According to DFT-HSE06, C₁₄H₁₈BrNOS (No. 4) has a calculated band gap of 4.7 eV.
At the DFT-r2SCAN level, Ta₃Fe (No. 223) shows an elastic constant (C11) of 389 GPa, an elastic constant (C12) of 96.4 GPa and an elastic constant (C44) of 67.2 GPa.
According to r²SCAN+rVV10, C6H16GaNO (P21) has a quadrupole coupling size (Ga) of 65.1 MHz, a highest NQR line (Ga) of 36.3 MHz, a field gradient Vzz (O) of 15.7 ×10²¹ V/m², a field gradient's asymmetry (O) of 0.55, a quadrupole coupling size (O) of 9.70 MHz and a highest NQR line (O) of 2.76 MHz.
According to DFT-r2SCAN, NdMoReO8 (P21/c) has an electrons per atom (filled shells, Nd 5d) of 1.1, a band centre from the valence band top (filled shells, Nd 5d) of -2.85 eV, an electrons per atom (filled shells, Mo 4d) of 3.4, a band centre from the valence band top (filled shells, Mo 4d) of -3.29 eV, an electrons per atom (filled shells, Re 5d) of 3.8 and a band centre from the valence band top (filled shells, Re 5d) of -4.73 eV.
According to DFT-r2SCAN, Na₂PdSnF₈ (No. 2) has a calculated least direct gap of 1.75 eV and a calculated band gap with spin-orbit coupling of 1.64 eV.
At the DFT-r2SCAN level, SrAg₄In₄ (No. 87) shows a formation energy of -0.1 eV/atom.
According to DFT-r2SCAN, BaLa2VN4 (Cmcm) has a mean Bader basin volume (Ba) of 26.1 Å³, a mean Bader basin volume (La) of 20.1 Å³, a mean Bader basin volume (V) of 8.8 Å³ and a mean Bader basin volume (N) of 16.8 Å³.
At the DFT-r2SCAN level, ScMg₃Rh₃ (No. 65) shows a volume of 17 Å³/atom.
At the DFT-r2SCAN level, Ag2Ti4O9 (C2/m) shows an electron density of states mass of 5.8 m_e, an effective density of conduction states at 300 K of 3.5e+20 per cm³, a distance to the next conduction band of 0.16 eV, a hole mass of 3.6 m_e, a hole density of states mass of 6.5 m_e and an effective density of valence states at 300 K of 4.1e+20 per cm³.
According to DFT-r2SCAN, Mg₃IrZn₂ (No. 10) has a permittivity at 633 nm (ε1) of -17 and a permittivity at 633 nm (ε2) of 25.
At the DFT-r2SCAN level, Ba₂Bi₂Si₄O₁₃ (No. 15) shows a volume of 14 Å³/atom.
At the DFT-r2SCAN level, Sr₂Au₅Al₃ (No. 72) shows a states at the Fermi level per eV per atom of its element (Sr 4d) of 0.43, a states at the Fermi level per eV per atom of its element (Au 5d) of 0.077 and a states at the Fermi level per eV per atom of its element (Al 3p) of 0.55.
According to r²SCAN+rVV10, Ba₅ScSe₆ (No. 12) has a states at the Fermi level per eV per atom of its element (Ba 5d) of 0.37, a states at the Fermi level per eV per atom of its element (Sc 3d) of 1.05 and a states at the Fermi level per eV per atom of its element (Se 4p) of 0.029.
At the DFT-r2SCAN level, Pd₆CuZn (No. 123) shows an absorption of a small sphere in water (400 to 700 nm) of 18 μm²/μm³ and an absorption of a small sphere in water (700 to 1350 nm) of 4.0 μm²/μm³.
At the DFT-r2SCAN level, Y₅ZrPt₆ (No. 71) shows a states at the Fermi level of 0.62 per eV per atom.
At the DFT-r2SCAN level, Zn3V2TeO10 (P21/c) shows an electrons per atom (filled shells, Te 5p) of 1.8, a band centre from the valence band top (filled shells, Te 5p) of -4.17 eV, an electrons per atom (filled shells, O 2p) of 5.0 and a band centre from the valence band top (filled shells, O 2p) of -2.50 eV.